DFT results

In2Ti6Si2O(PO4)12 (R-3) | r²SCAN shifted to the HSE06 gap | onset of direct absorption at 1 per μm 4.50 eV | calculated onset above band gap 0.01 eV | onset of direct absorption at 10 per μm 4.89 eV | direct absorption at 589 nm 0.00 per μm | efficiency of an ideal solar cell 0.5 μm thick by direct absorption 0.0 %
Sr2CePtO6 (C2/m, monoclinic) | r²SCAN shifted to the HSE06 gap | onset of direct absorption at 1 per μm 3.53 eV | calculated onset above band gap 0.35 eV | onset of direct absorption at 10 per μm 3.64 eV | direct absorption at 589 nm 0.00 per μm | efficiency of an ideal solar cell 0.5 μm thick by direct absorption 1.4 %
NiMn2O6 (C2/m, monoclinic) | r²SCAN+U+rVV10 shifted to the HSE06 gap | onset of direct absorption at 1 per μm 2.94 eV | calculated onset above band gap 0.25 eV | onset of direct absorption at 10 per μm 3.11 eV | direct absorption at 589 nm 0.00 per μm | efficiency of an ideal solar cell 0.5 μm thick by direct absorption 4.8 %
SrNiF5 (C2/c, monoclinic) | r²SCAN+U shifted to the HSE06 gap | onset of direct absorption at 1 per μm 3.74 eV | calculated onset above band gap 0.15 eV | onset of direct absorption at 10 per μm 5.10 eV | direct absorption at 589 nm 0.00 per μm | efficiency of an ideal solar cell 0.5 μm thick by direct absorption 0.3 %
PmScS3 (Pnma, orthorhombic) | r²SCAN shifted to the HSE06 gap (remark: 4f levels left out) | onset of direct absorption at 1 per μm 3.05 eV | calculated onset above band gap 0.17 eV | onset of direct absorption at 10 per μm 3.34 eV | direct absorption at 589 nm 0.00 per μm | efficiency of an ideal solar cell 0.5 μm thick by direct absorption 4.3 %
La6Al2SiS14 (P3, trigonal) | r²SCAN shifted to the HSE06 gap | onset of direct absorption at 1 per μm 3.29 eV | calculated onset above band gap 0.36 eV | onset of direct absorption at 10 per μm 3.82 eV | direct absorption at 589 nm 0.00 per μm | efficiency of an ideal solar cell 0.5 μm thick by direct absorption 2.1 %
C30H22Cl2N2O4Pt (P-1) | r²SCAN+rVV10 shifted to the HSE06 gap | onset of direct absorption at 1 per μm 3.72 eV | calculated onset above band gap 0.47 eV | onset of direct absorption at 10 per μm 4.04 eV | direct absorption at 589 nm 0.00 per μm | efficiency of an ideal solar cell 0.5 μm thick by direct absorption 0.8 %
GaAlCl4 (Pnna) | r²SCAN+rVV10 shifted to the HSE06 gap | onset of direct absorption at 1 per μm 5.41 eV | calculated onset above band gap 0.16 eV | onset of direct absorption at 10 per μm 5.42 eV | direct absorption at 589 nm 0.00 per μm | efficiency of an ideal solar cell 0.5 μm thick by direct absorption 0.0 %